Calculated properties

According to r2SCAN+rVV10, La2SnSe5 (space group No. 55) has a shear modulus of 33 GPa and a Young's modulus of 86 GPa. According to r2SCAN, the (11-2) facet of Ti4N (space group No. 12) has a work function of 4.0 eV. According to r2SCAN, MoIrSi (space group Pnma) has a formation energy of -0.6 eV per atom. At the r2SCAN+rVV10 level, SbSiSe3 (space group No. 148) shows a density of 4.86 g/cm³, an energy above competing phases of 24 meV/atom and a cohesive energy of 3.52 eV/atom. At the PBEsol level, rock-salt PaN shows a volume of 15 Å³ per atom. At the r2SCAN level, AgCu2PS4 (space group No. 31) shows a formation energy of -0.3 eV per atom. According to r2SCAN+rVV10, Pd2AgBi (space group No. 225) has a bulk modulus of 129 GPa. According to r2SCAN, MgV3O8 (space group No. 1) has a density of 3.68 g/cm³, an energy above competing phases of 57 meV/atom and a cohesive energy of 5.81 eV/atom. In experiments on MgV3O8 (orthorhombic), the density is 3.39 g/cm³. At the HSE06 level, wurtz-stannite Cu2CdSiSe4 shows a volume of 23 Å³ per atom. According to r2SCAN, Zr2Ir (space group No. 140) has a formation energy of -0.7 eV per atom. At the r2SCAN+rVV10 level, CuGa2AsSe2 (space group I-4m2) shows a net magnetic moment of 0.0 μB per atom. At the r2SCAN+U+rVV10 level, orthorhombic perovskite ScVO3 shows a formation energy of -3.2 eV per atom.